| Compound | System | Theory | Remark | Result |
|---|---|---|---|---|
| free-standing Hf₀.₅Zr₀.₅O₂ slab (parent phase: antipolar orthorhombic Pbca, orientation: (011), cation layers: 8) | indexed on a 10.0 × 5.2 × 5.1 Å cell, Hf and Zr in alternate planes, with 3 H2O taken up on each face per 73 Å² cell | r²SCAN+rVV10 | not checked against measurements; sensitive to the arrangement of H | percent change in the distance between cation planes 7 and 8 with respect to the bulk (counting from the side with the higher vacuum level) -4.2 % |
| a free-standing (011) film of 12 cation layers cut from polar orthorhombic (Pca21) ZrO2 | polar axis c, bare | r²SCAN+rVV10 | this method missed its lab check; it may have no barrier to the lower form; only metastable | expansion (+) or contraction (−) of the 7–8 cation layer spacing relative to bulk (numbering starts at the face the polarization points toward) -2.0 %; expansion (+) or contraction (−) of the 8–9 cation layer spacing relative to bulk (numbering starts at the face the polarization points toward) 4.6 %; expansion (+) or contraction (−) of the 9–10 cation layer spacing relative to bulk (numbering starts at the face the polarization points toward) -5.8 %; expansion (+) or contraction (−) of the 10–11 cation layer spacing relative to bulk (numbering starts at the face the polarization points toward) 11.5 %; expansion (+) or contraction (−) of the 11–12 cation layer spacing relative to bulk (numbering starts at the face the polarization points toward) -17.1 % |